Calculated properties

M06-SX predicts that trigonal Be₃ZnS₃Se (P3m1, no. 156) has a calculated VBM–CBM gap of 4.27 eV. LDA gives trigonal AlGeP (P3m1, no. 156) a formation energy from the elements of -0.35 eV atom⁻¹.